First-principles data

BiCu2LaO2Se2 (space group P4mm, tetragonal), +1.5% biaxial (100) strain at constant perpendicular cell length; HSE06; calculated direct band gap: 0.863 eV; elastic strain energy: 4.370 meV/atom; average of the two in-plane principal stresses (tension taken as positive): 2.531 GPa
CdMg2OTe2 (space group C222, orthorhombic); MN15-L; N(E) within ~0.2 eV of E_F: 0.048 states/eV per atom
BGa3P4 (space group Pmm2, orthorhombic); PBEsol; calculated direct band gap: 0.766 eV
W-Al compound WAl (space group Fd-3m, cubic); r2SCAN+D3(BJ)-ATM; N(E) within ~0.2 eV of E_F: 0.190 states/eV per atom; Fermi velocity averaged over the Fermi surface: 4.518 10⁵ m/s
CoSnCl5F (space group P1); PET-OMat-S (machine-learned potential); wavenumber of the lowest-lying optical phonon at the Brillouin zone centre (negative if imaginary): 76.13 cm-1
Zn4STe3 (space group Amm2); HISS+SOC; calculated E_g: 1.48 eV
Mg2V4CN (space group P-3m1); HSE06 (remark: without LO-TO splitting); highest Γ-point phonon frequency: 706 cm-1
VPd (space group Pmma); PET-OMAD-S (machine-learned potential); bulk elastic modulus: 212 GPa
Ni-Ru compound NiRu2 (space group P-3m1, trigonal); PBEsol; second-order elastic constant C13: 138.7 GPa; second-order elastic constant C33: 555.4 GPa; second-order elastic constant C44: 122.5 GPa; intraband plasma frequency ω_p (isotropic average): 7.434 eV; Drude ħω_p (ab-plane component): 8.033 eV; bare c-axis plasma frequency ω_p,c: 6.059 eV
calcium tin oxide Ca6SnO8 (space group Fm-3m, cubic); rigid-ion Morse (force field); average volume per atom: 14.4 Å^3/atom
Al2GaN2P (space group Cm, monoclinic); SevenNet-l3i5 (machine-learned potential); maximum zone-centre vibrational frequency of the computational cell: 633.0 cm-1
Sc2CH2 (space group P-3m1), +0.5% biaxial strain in the (0001) plane; WC; N(E) within ~0.2 eV of E_F: 0.145 states/eV per atom; elastic strain energy: 0.295 meV/atom; average of the two in-plane principal stresses (tension taken as positive): 1.445 GPa